First-principles data

Q: What does DFT (LDA) give for ordered Ge1.5Si1.5C in Pmm2, no. 25 (under 1.5 GPa)?
A: The computed bandgap energy is 0.00 eV.

Task: estimate the DFT-HSE06 result for HfN2RuTi2 in Pm, no. 6.
Answer: computed bandgap energy 0.00 eV

Q: What does rev-vdW-DF2 give for HfYZr in P3m1, no. 156?
A: The computed bandgap energy is 0.00 eV.

Task: estimate the HSE06+D3(BJ) result for MoNb3S8 in R3m, no. 160 (+1.5% equibiaxial strain in (0001)).
Answer: computed bandgap energy 0.00 eV

Q: What does DFT-HSE06 give for Pt2ScSi2 in I4/mmm, no. 139 (in the unit cell of ScNi2Si2)?
A: The computed bandgap energy is 0.00 eV.

Q: What does DFT-r2SCAN give for Cr2Nb in I4_1/amd, no. 141?
A: The computed bandgap energy is 0.00 eV.

Task: estimate the rVV10 result for Cd2SnPbGe2P2As2 in P1 (+0.8% biaxial strain in the (100) plane).
Answer: computed bandgap energy 0.00 eV

Task: estimate the HSEsol+SOC result for BaZn2 in P6/mmm.
Answer: computed bandgap energy 0.00 eV

Task: estimate the DFT-PBEsol result for In2MgSe4 in I-42m, no. 121 (+1.6% equibiaxial strain in (110)).
Answer: computed bandgap energy 0.89 eV

Q: What does DFT-HSE06 give for LaLuCN2O2 in P3m1?
A: The computed bandgap energy is 5.12 eV.

Task: estimate the mTASK result for BrCl2Tl in Cm, no. 8 (under 1.5 GPa).
Answer: computed bandgap energy 2.91 eV

Q: What does HISS give for D03 Fe3Ge (+3% equibiaxial strain in (110))?
A: The computed bandgap energy is 0.00 eV.

Q: What does DFT-HSE06 give for AuRhSn2 in P-3m1, no. 164 (in the unit cell of NiAuSn2)?
A: The computed bandgap energy is 0.00 eV.

Task: estimate the DFT-HSE06 result for Be2Zn2SeTe3 in Cm.
Answer: computed bandgap energy 2.47 eV

Task: estimate the DFT-HSE06 result for CdHg4Se8Zn3 in R3m, no. 160.
Answer: computed bandgap energy 0.56 eV

Q: What does DD-RSH-CAM give for H6NaOsY in F-43m, no. 216 (under 8 GPa)?
A: The computed bandgap energy is 5.15 eV.